crystal & space group & method & result \\
\hline
CdF$_{4}$Fe & I4$_{1}$/a & r²SCAN+U & mass density 5.42 g/cm3; E$_{hull}$ (compound itself excluded from the hull) 45 meV/atom \\
MnNbO$_{6}$Pb$_{2}$ & Cm & r²SCAN+U+rVV10 & mass density 8.48 g/cm3; E$_{hull}$ (compound itself excluded from the hull) 24 meV/atom \\
CsPt & P6$_{3}$/mmc & r²SCAN+rVV10 & mass density 7.65 g/cm3; cohesive energy 3.49 eV atom⁻¹; electronic density of states at the Fermi level N(E$_{F}$) 0.47 per eV per atom \\
BaHg$_{2}$Se$_{4}$Zn & I222 & r²SCAN+rVV10 & mass density 6.83 g/cm3; E$_{hull}$ (compound itself excluded from the hull) 15 meV/atom; cohesive energy 2.96 eV atom⁻¹ \\
Cl$_{3}$TiTl & Cmcm & r²SCAN+U+rVV10 & mass density 4.71 g/cm3; E$_{hull}$ (compound itself excluded from the hull) 6 meV/atom \\
PaNi & Fd-3m & DFT-r2SCAN & mass density 14.24 g/cm3; E$_{hull}$ (compound itself excluded from the hull) 174 meV/atom; cohesive energy 5.66 eV atom⁻¹; electronic density of states at the Fermi level N(E$_{F}$) 1.55 per eV per atom \\
Cs2AgAs & Cmcm & DFT-r2SCAN & mass density 5.04 g/cm3; E$_{hull}$ (compound itself excluded from the hull) -44 meV/atom; cohesive energy 2.26 eV atom⁻¹ \\
Y(OH)3·H2O & Pc & r²SCAN+rVV10 & mass density 3.38 g/cm3; cohesive energy 4.54 eV atom⁻¹ \\
FeO$_{6}$SbZr & P312 & r²SCAN+U & mass density 5.82 g/cm3; E$_{hull}$ (compound itself excluded from the hull) 53 meV/atom \\
MnFe2P2 & I4/mmm & DFT-PBE & mass density 6.15 g/cm3; E$_{hull}$ (compound itself excluded from the hull) 173 meV/atom; cohesive energy 4.55 eV atom⁻¹; electronic density of states at the Fermi level N(E$_{F}$) 0.57 per eV per atom \\
Ba2OTe & P4/nmm & DFT-r2SCAN & mass density 5.37 g/cm3; E$_{hull}$ (compound itself excluded from the hull) -46 meV/atom; cohesive energy 4.78 eV atom⁻¹ \\
I$_{2}$Pb$_{8}$Te$_{7}$ & Cm & DFT-PBEsol & mass density 7.72 g/cm3 \\